Al on Zn's site near the interface of amorphous Al2O3 on ZnO(11-20), 2.3 Å into the ZnO from interface 1 by HSE (remark: one site in one model; shallow levels aren't counted) => defect charge q stable over the whole ZnO bandgap 1 e
2H-MoTe2 (P63/mmc) with Se on 2.08% of the Te sites (5.4×10²⁰ cm⁻³), bulk layered crystal, periodic array of neutral dopants, at the undoped r2SCAN+rVV10 lattice, no spin-orbit coupling by r2SCAN on r2SCAN+rVV10 geometries (remark: not checked against measurements) => energy of the K conduction valley above the CBM, undoped host 0.139 eV, shift on doping of the K conduction valley relative to the conduction band minimum -0.018 eV, energy of the K valence-band valley below the valence-band maximum in the undoped host 0.071 eV, Δ(E_VBM − E_K) of the valence valley at K on doping 0.014 eV
N vacancy near the interface of SiO2 on the polar faces of Al0.25Ga0.75N, 3.9 Å into the Al0.25Ga0.75N from interface 1, the metal face, (0001), of Al0.25Ga0.75N against SiO2, total charge +2, reaction: H in the N vacancy → the vacancy + H on a nearby anion by HISS + transition-state theory with a kT/h prefactor (remark: one path at one site in one model; not checked against measurements) => order of magnitude, log10(k/s⁻¹), of the forward rate with zero-point vibrational energy correction at 125 °C -17.2, order of magnitude, log10(k/s⁻¹), of the forward rate with zero-point vibrational energy correction at 400 °C -4.7
one O atom on free-standing monolayer h-BN with a four-atom hole (one N and its three neighbours) whose 6 rim atoms are replaced by O by r2SCAN+rVV10 (remark: r2SCAN+rVV10 missed the one such barrier measured; the top is that of leaving the landing site, not of the opening itself; changing places with one of the sheet's atoms may be far easier) => transition-state energy for permeation relative to the free atom -0.16 eV, energy relative to ½ O2 at the transition state for passing through 2.65 eV, saddle-point energy for passage through the sheet, relative to the pristine-sheet adatom 1.39 eV
fluorinated anatase TiO2 (101) surface, F coverage 5.2 nm⁻² terminal and 5.2 nm⁻² bridging, etch step *TiF + *O + HF(g) + H2O(g) → *TiF-F + *O-H + H2O(g), where F is shared with Ti (HF splitting its H-F bond over TiF and O, with H2O as the proton's relay), at a site with one Ti that starts bonded to O at 1.86, O at 1.93, O at 1.93, O at 1.96, O at 2.00 and F at 1.98 Å, 1.16 nm² cell by RPBE//r2SCAN+rVV10 (remark: not checked against measurements; a barrierless path may exist; a higher saddle may lie on the way; the saddle covers only a later part of the step) => activation barrier relative to the adsorbed reactants 1.25 eV, E(TS) − E(separated reactants) 1.08 eV, max(E_later − E_earlier) over all pairs of states on the reaction pathway, desorption included 1.46 eV
the reaction Hf(CH3O)(MeCp)2(NH2)* → Hf(CH3OH)(MeCp)2(NH)* on Hf/N-terminated HfN(100) by harmonic transition-state theory on RPBE//rev-vdW-DF2 (remark: a pose with a barely broken bond is lower; the barrier may be far too high, as the path may not begin at the reactant's lowest pose) => log10 of the reverse rate coefficient in s⁻¹ at 300 °C 13.1
t-phase HfO2 (space group P42/nmc) with 6.25 cation% Sn, clamped to the polar phase's (001) plane at 0% biaxial strain, in its own lowest orientation, one quasi-random Hf30Sn2O64 cell by GGA-PBEsol (remark: not checked against measurements; the tetragonal cell is distorted, and is tetragonal only on average) => calculated bandgap energy (counting any defect levels) 4.10 eV
gas-phase proton-transfer reaction SiF(CH3)3 + HF → SiF2(CH3)2 + CH4 by PW6B95-D3(BJ)//ωB97X-D3(BJ) => enthalpy change from reactants to products at 298 K -160.1 kJ mol⁻¹
polar Pca2₁ Hf0.5Zr0.5O2 with cation-site La and anion-site F fractions of 3.12% and 1.56% respectively, stress-free, one quasi-random Zr16Hf15LaO63F cell, uniform polarization reversal through the tetragonal structure by r2SCAN+rVV10 => V_TS per cation 33.98 Å³, calculated bandgap energy (at the transition state) 4.78 eV
GaN in P63mc, recoiling N atom, wurtzite structure, bonded to 4 Ga, 192-atom cell at 0 K, kicked along [0.19 0.81 -1 0.17], 14° from pointing at a bonded neighbour, on a line that passes 0.5 Å from the Ga atom 1.9 Å ahead, one trajectory after a recoil of 20.6 eV by r2SCAN molecular dynamics => residual misplaced atom count (interstitial, shifted or anti-site) 2, number of atoms that replaced another atom of the same element 0.00, final PKA displacement 1.7 Å
TaCl5 on clean monoclinic HfO2(001), coverage 0.95 per nm², reacted: split into TaCl4 (on Hf and O) and Cl (on Hf), 1 Ta-Cl bond opened by ωB97M-V//r2SCAN+rVV10 (remark: not checked against measurements; the surface is metastable, as it has a lower form; other products may be lower) => reaction energy for chemisorption from the gas, with reaction at the surface (negative = exothermic) -4.94 eV
outward migration of carbon at the Ru(10-15) stepped surface, 1.0 C atoms/nm², from its most stable site 2.15 to 4.3 Å deep to that up to 2.15 Å deep by rev-vdW-DF2 + harmonic transition-state theory (remark: this method missed its lab check) => log₁₀(k/s⁻¹) at 200 °C -3.9, log₁₀(k/s⁻¹) at 300 °C -1.0, log₁₀(k/s⁻¹) at 400 °C 1.1
reaction Al(CH3)(Cp)* → Al(Cp)* + CH3* on Al/Co-terminated CoAl(110) by harmonic transition-state theory on r2SCAN+rVV10//rev-vdW-DF2 (remark: the same calculation in rev-vdW-DF2 missed its lab check on barriers; an adsorbate's ring lies on the surface, and has nearly left its metal; the slab's lower magnetic state isn't used) => log10 of the forward rate constant in s⁻¹ at 200 °C 0.5, log10 of the forward rate constant in s⁻¹ at 300 °C 2.5, log10 of the forward rate constant in s⁻¹ at 400 °C 3.8
m-zirconium(IV) oxide, complex formed by Sr incorporated on the Zr sublattice and Ta incorporated on the Zr sublattice, charge -1 by r²SCAN (remark: such values missed their lab check) => initial-state O 1s core-level shift ΔE_B with respect to the perfect crystal for the atom at 1.3 Å from the defect centre -0.22 eV, initial-state O 1s core-level shift ΔE_B with respect to the perfect crystal for the atom at 1.4 Å from the defect centre -0.02 eV, initial-state O 1s core-level shift ΔE_B with respect to the perfect crystal for the atom at 2.4 Å from the defect centre 0.28 eV, initial-state O 1s core-level binding-energy shift relative to the perfect crystal (single atom 2.7 Å from the defect center, lower value of the 2 inequivalent sites at that distance) -0.77 eV, initial-state O 1s core-level shift (CLS, binding-energy scale) from pristine bulk for one atom in the shell 2.7 Å from the defect center, higher in value of the shell's 2 site classes -0.10 eV, initial-state O 1s core-level shift ΔE_B with respect to the perfect crystal for the atom at 2.9 Å from the defect centre -0.41 eV
gas-phase ligand exchange Ir(acac)(cod) + TiCl4 → Ir(cod)Cl + Ti(acac)Cl3, acac: acetylacetonate, cod: 1,5-cyclooctadiene by PBE0-D3(BJ)//ωB97X-D3(BJ) (remark: not checked against measurements) => H(TS) − ΣH(isolated starting reactants) at 298 K for step 2 of 2 on the singlet path -0.8 kJ mol⁻¹
gaseous Ga(OEt), name: ethoxogallium by binary-encounter-Bethe (BEB) theory on G0W0 levels//ωB97X-D3(BJ) (remark: not checked against measurements) => Maxwellian electron-impact ionization rate coefficient at T_e = 2 eV 3.3e-16 m³/s, Maxwellian electron-impact ionization rate coefficient at T_e = 3 eV 2.5e-15 m³/s, Maxwellian electron-impact ionization rate coefficient at T_e = 5 eV 1.5e-14 m³/s, Maxwellian electron-impact ionization rate coefficient at T_e = 10 eV 7.7e-14 m³/s
Ni-decorated Σ3(112)/[1-10] STGB in fcc-Rh, substituting for Rh, 2.83 solute atoms per nm² by LDA + Landauer transport (remark: the same calculation in r2SCAN missed its lab check on pure metals' clean boundaries; the functionals differ widely on the added resistance; what a magnetic solute adds depends strongly on the functional; the functionals differ on the solute's moment; may not be converged; its magnetic state is unsure) => Δγ_GB (specific resistance change from the clean GB) 0.026 fΩ m², resistance-area product 0.410 fΩ m², electron reflection coefficient R (mean) 48.6 %, specific Landauer conductance (per unit area) 1.185 ×10¹⁵ S/m²
SiO2(101) (α-cristobalite, 4.9 single silanols/nm²), band of the symmetric Si-O stretch of O bonded to two Si (mixed with the symmetric Si-C stretch of CH3 bonded to Si; motion of the slab's own bonds; one mode per cell) at the reacting site after the step O-H* + SiMe2(NMe2)2 → O-SiMe2(NMe2)* + HNMe2, 1.6 nm² cell by GGA-PBEsol (remark: such values missed their lab check in r2SCAN+rVV10; the product may have lower forms; less sure, as it couples to atoms that were held) => band position (harmonic approximation) 705 1/cm
hexagonal La2O3 in P-3m1, vanadium (V, which isn't a vacancy) on La's site, net spin 1 μB at charge +3 and 0 μB at charge +2 by r²SCAN (remark: one charge would lose its carrier to a band) => total mass-weighted distortion ΔQ (+3/+2) 3.11 amu^½ Å, largest atom displacement on changing charge state, +3/+2 0.16 Å
(110)-oriented α-PdCl2, top Pd atom (originally bonded to 4 Cl) carrying 2 OCH3 (the surface has 2 Cl fewer), 1.55 nm² cell by r2SCAN+rVV10 => Pd Bader charge 0.81 e, total net charge on the ligands (Bader) -0.76 e, distance the Pd atom is displaced outwards 0.01 Å, shortest surface bond of the Pd atom 2.34 Å, remaining surface coordination of the Pd atom, ligands excluded 2
gas-phase ion-pair formation e⁻ + Sn(tBu)(NMe2)3 → Sn(tBu)(NMe2)2⁻ + NMe2⁺ (rearranged) + e⁻ by r2SCAN-D4//ωB97X-D3(BJ) (remark: not checked against measurements) => thermochemical threshold E_th(0 K) 6.14 eV
W(001)/orthorhombic Hf0.5Zr0.5O2/W(001) stack with 6.0 extra O atoms per nm², Zr atom (bonded to 6 O at 2.07 to 2.25 Å and 1 F at 2.13 Å; bonded to the added F; 2.8 Å into the orthorhombic Hf0.5Zr0.5O2 from the electrode's outer plane that the polarization points towards) at F on O's site (2.4 Å into the orthorhombic Hf0.5Zr0.5O2 from the electrode's outer plane that the polarization points towards) in a stack by r²SCAN (remark: one small model of the interface; the stack has a lower, rebuilt form) => topological (Bader) charge of Zr in the ground state 2.58 e, electron gain Δn at the core-hole site (bands within ~1 eV of E_F) 0.81
slab of GaN with SiO2-covered polar faces, Ga atom (bonded to 2 N at 1.91 to 1.94 Å and 1 Ga at 2.47 Å; 2.5 Å from the defect's centre; 1.4 Å into the GaN from the interface at the Ga face (0001) of GaN) at an N vacancy with added F (charge 0; 0.2 Å into the GaN from the interface at the Ga face (0001) of GaN) in a stack by PBEsol ΔSCF on HSE06 geometries (remark: atoms' shifts narrowly missed their lab check; one small model of the interface) => Ga 2p binding energy minus its average over interior sites of the GaN without the defect 0.20 eV, initial-state component of the Ga 2p binding-energy shift, referenced to the average peak position inside the pristine GaN 0.47 eV, ΔE_B(Ga 2p), final-state component, referred to the average line inside the GaN in the defect-free structure -0.27 eV
anatase cell of 16 TiO2 units in which vanadium replaces 1 of the titanium atoms and nitrogen replaces 1 of the oxygen atoms, lowest arrangement found, stress-free, space group Pm by r2SCAN+rVV10 (remark: not checked against measurements) => average Ti–ligand bond length 1.945 Å, effective number of neighbours coordinating titanium 5.9, average V–ligand bond length 1.828 Å, effective number of neighbours coordinating vanadium 4.5
the reaction Al(acac)(CH3)* → Al(CH3)* + acac* on Al/Cu-terminated η2-CuAl(001) (axes b < c < a), acac: acetylacetonate by optB88-vdW//rev-vdW-DF2 (remark: this method puts whole depositions too far uphill) => ΔE of reaction with adsorbates at infinite separation 1.28 eV
amorphous InGaZnO4, Zn atom (bonded to 4 O; 2.67 Å from the defect) at interstitial H (charge -1; as H on metal; nearest metals Ga at 1.7 Å, Zn at 1.7 Å, Zn at 2.7 Å, Ga at 3.3 Å and Ga at 3.3 Å) by r²SCAN (remark: not checked against measurements; a learned potential made the glass; usually not the lowest form at this charge; includes a lasting rearrangement of the glass; without the cell's charged background, about 0.2 eV higher per unit of positive charge; with the core hole its sign may differ) => Zn 1s binding energy shift without final-state effects, relative to the Zn average in the defect-free film 0.31 eV, defect-induced initial-state shift in the Zn 1s binding energy of the same atom -0.06 eV
hydrogen-covered (111) surface of silicon, reaction GeH3SiH3(g) + H* → GeH3* + SiH4(g) (exchange with a surface group; the molecule's Ge atom gives one of its own H atoms to the leaving group, and takes the surface's) at a surface Si atom, 1.15 nm² cell by rev-vdW-DF2//r2SCAN+rVV10 (remark: not checked against measurements) => reactant E_ad (negative for exothermic adsorption) -0.25 eV, reaction energy from separated reactants to separated products -0.33 eV, relative energy of the adsorbed product state before desorption (separated reactants = 0) -0.52 eV, energy cost of releasing the product molecule from the surface into the gas phase 0.19 eV
interstitially incorporated Sn in amorphous Pd80Si20, relaxed from the largest voids, mean over sites by r²SCAN (remark: a learned potential made the glass) => net Bader charge on Sn in the relaxed resting position 0.87 e, Sn Bader volume at the local minimum 15.0 Å³, magnetic moment of Sn at rest 0 Bohr magnetons, shortest interatomic distance from Sn after relaxation 2.57 Å
W_Si in the vicinity of the SiO2/Si3N4 heterointerface, 1.2 Å into the amorphous SiO2 from interface 2, at a site bonded to 1 N + 3 O by HSE (remark: one site in one model; one charge is only metastable; this method missed its lab check) => (+2/+1) charge transition level above the a-Si3N4 VBM -0.36 eV, E_C − E_t (+2/+1, a-Si3N4) 4.80 eV, (+2/+1) charge transition level above the a-SiO2 VBM 1.98 eV, E_C − E_t (+2/+1, a-SiO2) 5.49 eV
the aqueous cleavage of the Si-F bond of Si(OSiH3)3-F (a cluster model of fluorinated SiO2) by H3PO4, 3 further explicit waters, etchant at 1 mol/L, associative path by ωB97M-V/SMD//B3LYP-D4 (remark: this method missed its lab check) => ΔG_IM relative to the sum of the isolated reactants (adduct intermediate, T = 25 °C) 37.5 kJ mol⁻¹
single germanium vacancy near the boundary between SiO2 and (001) Si0.5Ge0.5 pseudomorphically strained to silicon, 9.1 Å into the Si0.5Ge0.5 from interface 2, at a site bonded to 2 Ge + 2 Si by HSE (remark: one site in one model; this method missed its lab check) => isotropic 29Si hyperfine parameter at the most spin-polarized atom in charge state +1 -343.4 MHz
antiferroelectric orthorhombic (Pbca) ZrO2 doped with nitrogen at 3.12% of the anion sites and compensated by vacancies at 1.56% of the oxygen sites, clamped to the polar phase's (001) plane at 0% biaxial strain, in its own lowest orientation, Zr32O61N2 cell by r2SCAN+rVV10 => mean q_B(Zr) 2.67 e, mean q_B(O) -1.35 e, mean q_B(N) -1.68 e